SiO2 (amorphous, surface OH: 4.1 nm⁻²), band of the O-H stretch of weakly hydrogen-bonded OH bonded to Si (the lower in wavenumber of 2 such; one mode per cell) at the reacting site before the step O-H* + O-MoCl4* → (O)2MoCl3* + HCl (earlier: MoCl5 binds at O-H and loses Cl as HCl), simulation cell of 1.5 nm² | DFT (PBEsol) (remark: not checked against measurements; one small patch, and a learned potential made the glass) | infrared intensity (per cell, field normal to the surface): 170 km/mol
diamond cubic silicon (space group Fd-3m), defect pair of Ga on a lattice site and Ga on a lattice site (Ga_Si–Ga_Si), charge -1, spin 1/2, about D3d symmetry, nucleus: Si with 3 Si at 2.34 to 2.36 Å and 1 Ga at 2.38 Å, 2.38 Å from the atom with the most spin, mean of 6 alike | PBEsol on HSE06 geometries (remark: the isotropic part lacks core polarization) | isotropic ²⁹Si hyperfine coupling a: -4.35 MHz | axial ²⁹Si hyperfine coupling b (A∥ = a + 2b): -2.84 MHz
InGaZnO4 in a low-density amorphous state at 5.24 g/cm³, O atom (bonded to 1 Ga and 3 Zn; 3.22 Å from the defect) at an O vacancy (charge +2; the missing O was bonded to 1 Ga and 3 Zn; nearest metals Zn at 1.8 Å, Ga at 2.0 Å, Zn at 2.8 Å, Zn at 2.8 Å and In at 3.5 Å) | DFT (r2SCAN) (remark: such values missed their lab check; a learned potential made the glass; includes a lasting rearrangement of the glass) | quadrupole coupling C_Q of ¹⁷O: 2.38 MHz | field-gradient asymmetry η: 0.47
gaseous AlMe3(CO), name: carbonyltrimethylaluminium | binary-encounter-Bethe (BEB) theory on Hartree-Fock orbitals with an ωB97M-V threshold (remark: not checked against measurements) | electron-impact ionization rate coefficient (Maxwellian electrons, kT = 2 eV): 4.2e-16 m³/s | electron-impact ionization rate coefficient (Maxwellian electrons, kT = 3 eV): 3.2e-15 m³/s | electron-impact ionization rate coefficient (Maxwellian electrons, kT = 5 eV): 2e-14 m³/s | electron-impact ionization rate coefficient (Maxwellian electrons, kT = 10 eV): 1.1e-13 m³/s
HfO2:La,Ce (antipolar Pbca, La = 12.5% of cations, Ce = 6.25% of cations, compensating V_O = 3.12% of O sites), no applied stress, one SQS realization with cell contents Hf26La4Ce2O62 | DFT (PBEsol) (remark: not checked against measurements; the polar phase is strongly distorted) | energy relative to the polar Pca21 phase: 8.1 meV per formula unit
Ge in place of one Si atom in the top plane of the Co/Si-terminated CoSi(100) surface | rev-vdW-DF2 | height of Ge above the clean surface's top atoms: 0.22 Å | displacement of Ge from the lattice site: 0.22 Å | distance from Ge to the nearest Co: 2.39 Å | distance from Ge to the nearest Si: 2.75 Å | Bader charge of Ge: 0.09 e | largest displacement of a host atom: 0.04 Å
(001) face of bare monoclinic HfO2, ordered monolayer of the phosphonic acid C8H19O3P (R-PO(OH)2 → RPO3H* + H*, R = octyl, H* on a surface anion) | optB88-vdW on rev-vdW-DF2 geometries (remark: not checked against measurements; a small difference, which magnifies errors; at one density or more, protons moved, so the layer isn't quite the equation's product; at one density or more, includes a rearrangement of the surface) | reaction energy per added molecule (on going from 2.53 to 3.79 per nm², negative if favourable): -4.0 eV
SiH3Br adsorbed on Si-terminated Mo5Si3(110) | detailed balance with unit sticking on r2SCAN+rVV10//rev-vdW-DF2 (remark: the same calculation in rev-vdW-DF2 missed its lab check on binding energies) | log10 of the desorption rate constant in s⁻¹ (200 °C): 1.2 | log10 of the desorption rate constant in s⁻¹ (300 °C): 3.8 | log10 of the desorption rate constant in s⁻¹ (400 °C): 5.7
the reaction SiCl3N(C(CH3)(NCH(CH3)2))(CH(CH3)2)* → iPr-amd* + SiCl3* on Si-terminated NiSi2(111), iPr-amd: N,N'-diisopropylacetamidinate | r2SCAN+rVV10//rev-vdW-DF2 (remark: the same calculation in rev-vdW-DF2 missed its lab check; a lower, chelated state may have been missed; the saddle is mainly another motion than the bond's breaking) | activation barrier from the adsorbed reactant: 0.76 eV
bond scission of adsorbed CH2C(O)CHC(CH2)O that gives CH2C(O)CHC(CH)O* and H* on molybdenum (321) | r2SCAN+rVV10//rev-vdW-DF2 (remark: the same calculation in rev-vdW-DF2 missed its lab check) | activation barrier from the adsorbed reactant: 0.46 eV
elementary step CCCC* → 2C2* on the Ru(10-15) surface | RPBE//rev-vdW-DF2 (remark: not checked against measurements) | reaction energy (each species adsorbed separately): -1.15 eV
initially clean Cu(111) after adsorption of 13.7 I atoms per nm², reaction I(g) → I(surface), cell area 0.66 nm² | RPBE//r2SCAN+rVV10 (remark: r2SCAN+rVV10 missed its lab check; a rebuilt layer, which a real surface needn't reach; r2SCAN+rVV10's magnetism here may be an artefact) | mean reaction energy (from zero up to this coverage): -1.49 eV
clean (110) surface of GaSb, reaction As (adatom) + Sb (top layer) → As (top layer) + Sb (adatom) (an adatom's exchange into the top layer), surface supercell of 1.58 nm² | rev-vdW-DF2//r2SCAN+rVV10 (remark: not checked against measurements) | reaction energy: -0.26 eV
clean NiAl(110) surface, inhibitor layer of aniline (bound by aniline → C6H6N* + ½ H2), supercell area of 0.92 nm² | optB88-vdW//r2SCAN+rVV10 (remark: r2SCAN+rVV10 missed its lab check on layers' densities and losses) | reaction energy per added molecule (from 0 to 1.1 per nm²): -0.57 eV | reaction energy per added molecule (from 1.1 to 2.2 per nm²): -0.77 eV | reaction energy per added molecule (from 2.2 to 3.2 per nm²): -0.80 eV | reaction energy per added molecule (from 3.2 to 4.3 per nm²): -0.86 eV | reaction energy per added molecule (from 4.3 to 5.4 per nm²): 0.53 eV
amorphous Si3N4 with 4.3 NH2 and 4.3 NH per nm², reaction C4H11O3Si* + H* → C4H10 + H2O3Si* at a full inhibitor layer of butyltrihydroxysilane (bound by Si(nBu)(OH)3 + NH2* → SiC4H11O3* + NH3; 3.4 per nm²), 1.16 nm² cell | r2SCAN+rVV10 (remark: this method missed its lab check on layers' densities and losses; its edge-sharing tetrahedra may be unusually reactive; one patch of a glass that a learned potential made; the slab has a lower form) | activation barrier: 3.05 eV | reaction energy (to the adsorbed products): -0.22 eV | reaction energy (to the separated products): 0.07 eV | desorption energy of the gaseous product: 0.29 eV
gaseous Fe(C2H4)(CO)3, name: tricarbonyl(ethylene)iron | B2GP-PLYP-D3(BJ)//ωB97X-D3(BJ) (remark: not checked against measurements; a ground state's spin is unsure; spin-contaminated) | vertical ionization energy: 7.35 eV | adiabatic ionization energy: 6.82 eV | vertical electron affinity: 0.72 eV | adiabatic electron affinity: 2.03 eV
LaRh2Si2 (space group I4/mmm), r2SCAN-optimized geometry | LAK | ballistic conductance per area (across the (001) plane): 0.556 ×10¹⁵ S/m² | ballistic conductance per area (across the (100) plane): 0.390 ×10¹⁵ S/m² | ballistic conductance per area (across the (110) plane): 0.380 ×10¹⁵ S/m² | ballistic conductance per area (across the (101) plane): 0.434 ×10¹⁵ S/m² | ballistic conductance per area (across the (111) plane): 0.408 ×10¹⁵ S/m²
Ru2Si (space group Pnma), free-standing 0.4 nm thick (010) film, 2-atomic-layer film with current flowing along [100] at 300 K | PBEsol on rescaled r2SCAN geometries (remark: not checked against measurements; very sensitive to the Fermi level) | ballistic conductance per width (Fermi level shifted by -0.2 eV): 4.90 G₀/nm | ballistic conductance per width (Fermi level shifted by -0.1 eV): 3.67 G₀/nm | ballistic conductance per width (Fermi level shifted by +0.1 eV): 4.13 G₀/nm | ballistic conductance per width (Fermi level shifted by +0.2 eV): 5.47 G₀/nm
loss of one H atom from adsorbed N2H4 to the Ir(111) surface, leaving NH2NH* and H*, at a NH precoverage of 7.8 per nm², A = 1.03 nm² | harmonic transition-state theory on optB88-vdW//rev-vdW-DF2 (remark: the same calculation in rev-vdW-DF2 missed its lab check on clean surfaces' barriers; any barrier to entering the layer is left out) | log10 of the reaction probability per collision from the gas (300 °C, if the layer doesn't block it): -4.4
α-aluminum oxide (space group R-3c), As interstitial (As_i), best-case growth conditions for incorporation, μ_As = 0 eV with the elemental standard state as zero | r2SCAN with HSE06 band edges (remark: a lower state may be missing; an unsure finite-size correction; not checked against measurements) | formation energy with Fermi level at valence band top (charge +4): -4.06 eV | formation energy with Fermi level at valence band top (charge +3): -2.14 eV | formation energy with Fermi level in mid gap: 10.03 eV
antipolar orthorhombic (Pbca) ZrO2 with Ga on 6.25% of the cation sites and F on 3.12% of the anion sites, stress-free, one quasi-random Zr30Ga2O62F2 cell | r2SCAN+rVV10 | effective coordination number of Ga: 5.5 | mean bond length of Ga: 2.020 Å | effective coordination number of Zr: 6.8 | mean bond length of Zr: 2.147 Å | effective coordination number of O: 3.4 | mean bond length of O: 2.136 Å
layered hexagonal (held flat) Al0.67Sc0.33N with La on 8.33% of the cation sites, clamped to the wurtzite phase's (0001) plane at +3% biaxial strain, one quasi-random Al28Sc16La4N48 cell | HSE06 on r2SCAN+rVV10 geometries (remark: not checked against measurements) | energy relative to the wurtzite film: 145.7 meV per formula unit